Computed values

* monoclinic HfO$_{2}$ [P2$_{1}$/c], magnesium incorporated on the hafnium sublattice neighboring yttrium incorporated on the hafnium sublattice, charge 0, spin 1/2, about C1 symmetry, nucleus: O with 1 O at 1.32 Å, 1 Hf at 2.26 Å and 1 Y at 2.39 Å, 1.32 Å from the atom with the most spin: r2SCAN on HSE06 geometries (remark: in a test radical the isotropic part was over 25% off the all-electron value) ¹⁷O hyperfine coupling (A$_{xx}$ + A$_{yy}$ + A$_{zz}$)/3 -55.9 MHz, ¹⁷O dipolar hyperfine coupling T (A∥ = a$_{iso}$ + 2T) -66.3 MHz